Simulation summary

Ga in place of one Ru atom 2.3 Å below the stepped Ru(10-15) surface was studied in rev-vdW-DF2, where its height of Ga relative to the top atomic plane of the clean surface equals -2.36 Å, its distance of Ga from the ideal lattice position equals 0.07 Å, its shortest Ga–Ru distance equals 2.57 Å, its QTAIM charge of Ga equals 0.50 e and its maximum host-atom displacement equals 0.09 Å. Within RPBE//r2SCAN+rVV10, the reaction SiF4(g) → SiF3* + F* (dissociative adsorption; the two halves go to the two atoms of one dimer) at whichever two nearby dimer atoms give the lowest path (bare Si and bare Si) on unpassivated, adsorbate-free Si(001) surface, 2×1 (2.36 nm² slab cell) (remark: not checked against measurements) is found to have an energy of adsorption before reaction, with negative values for bound states of 0.09 eV and a product energy referenced to the separated reactants of -1.30 eV.